{"formula": "Zr2N2ClBr", "sg": "R3m", "xc": "PBE+D3(BJ)", "CBM effective mass [m_0]": 0.85}
{"formula": "Na₄SeS₅", "sg": "Cm", "xc": "GGA-PBEsol", "remark": "doubtful", "CBM effective mass [m_0]": 0.48}
{"formula": "MgZn₃F₈", "sg": "Immm", "xc": "GGA-PBEsol", "CBM effective mass [m_0]": 0.46}
{"formula": "Cd₂PbHg₃S₃Se₃", "sg": "P31m", "xc": "r²SCAN", "CBM effective mass [m_0]": 0.10}
{"formula": "Zn₄CdS₄Se", "sg": "Cm", "xc": "GGA-PBE", "CBM effective mass [m_0]": 0.14}
{"formula": "Ge₂SSe", "sg": "P2₁/m", "xc": "rVV10", "remark": "doubtful", "CBM effective mass [m_0]": 0.26}
{"formula": "BaCaZr2O6", "sg": "I-42m", "xc": "DFT-LDA", "CBM effective mass [m_0]": 1.00}
{"formula": "MoSeTe", "case": "sheet", "xc": "GLLB-SC", "CBM effective mass [m_0]": 0.59}
{"formula": "Cd₁₀SeSTe₈", "sg": "Pm", "xc": "mBJ", "CBM effective mass [m_0]": 0.17}
{"formula": "In₂SeS", "sg": "R3m", "case": "2D sheet, 4-layer stack", "xc": "DFT-LDA", "CBM effective mass [m_0]": 0.15}
{"formula": "TlGaSeTe", "sg": "P3m1", "case": "sheet, 1 layer", "xc": "PBE+D3(BJ)", "CBM effective mass [m_0]": 0.14}
{"formula": "Na₃LiNb₄O₁₂", "sg": "C2", "xc": "r²SCAN", "CBM effective mass [m_0]": 3.04}
{"formula": "Cd₆Te₃SSe₂", "sg": "Cm", "xc": "PBE+D3(BJ)", "CBM effective mass [m_0]": 0.06}
{"formula": "Sn₂SSe₃", "sg": "Cm", "case": "2D sheet, 3-layer stack", "xc": "TPSS", "remark": "doubtful", "CBM effective mass [m_0]": 0.40}
{"formula": "MgZnSiO₄", "sg": "Imma", "xc": "AM05", "CBM effective mass [m_0]": 0.32}
{"formula": "SnSi₂Ge₃N₈", "sg": "Pm", "xc": "r²SCAN", "CBM effective mass [m_0]": 0.31}
{"formula": "BiSbSe2Te", "sg": "C2/m", "xc": "PBE+D3", "remark": "doubtful: the gap is so narrow that the bands may be inverted", "CBM effective mass [m_0]": 0.11}
{"formula": "Zn₄TeSSe₂", "sg": "Pm", "xc": "PW91", "CBM effective mass [m_0]": 0.11}
{"formula": "ScAlBr₅Cl", "sg": "P1", "xc": "PW91", "remark": "doubtful", "CBM effective mass [m_0]": 1.40}
{"formula": "Sn₂Ge₂S₃Te", "sg": "Pm", "case": "2D sheet, 2-layer stack", "xc": "rev-vdW-DF2", "remark": "doubtful: the gap is so narrow that the bands may be inverted", "CBM effective mass [m_0]": 0.23}
{"formula": "Ca₂TiSnO₆", "sg": "P4/mmm", "xc": "GGA-PBEsol", "remark": "doubtful", "CBM effective mass [m_0]": 1.74}
{"formula": "PbCdTe₂", "sg": "R3m", "xc": "DFT-LDA", "CBM effective mass [m_0]": 0.28}
{"formula": "ZrSn3S8", "sg": "P2/m", "xc": "DFT-LDA", "CBM effective mass [m_0]": 0.52}
{"formula": "In₂GaAl₂As₅", "sg": "R3m", "xc": "PBEsol+D3(BJ)", "CBM effective mass [m_0]": 0.04}
{"formula": "willemite-II Si₃N₄", "sg": "I-43d", "experiment": "Si3N4 (amorphous): electron mass = 0.5 m_e (film, approximate value)", "xc": "revTPSS", "CBM effective mass [m_0]": 0.60}
{"formula": "YInTe2Cl2", "sg": "Pc", "xc": "DFT-LDA", "remark": "doubtful", "CBM effective mass [m_0]": 1.09}
{"formula": "Mo2S3Se", "sg": "Pm", "xc": "r²SCAN", "CBM effective mass [m_0]": 0.70}
{"formula": "Li₄PCl", "sg": "R-3m", "xc": "GGA-PBE", "CBM effective mass [m_0]": 0.34}
{"formula": "Mg₂CdZnO₄", "sg": "P3m1", "xc": "GGA-PBEsol", "CBM effective mass [m_0]": 0.23}
{"formula": "Na2Se2S", "sg": "Cmc21", "xc": "vdW-DF-cx", "CBM effective mass [m_0]": 0.36}
{"formula": "Ge₂BiSbTe₅", "sg": "Cm", "xc": "GLLB-SC", "CBM effective mass [m_0]": 0.13}
{"formula": "MgZn₃Si₄N₈", "sg": "P1", "xc": "GGA-PBEsol", "CBM effective mass [m_0]": 0.34}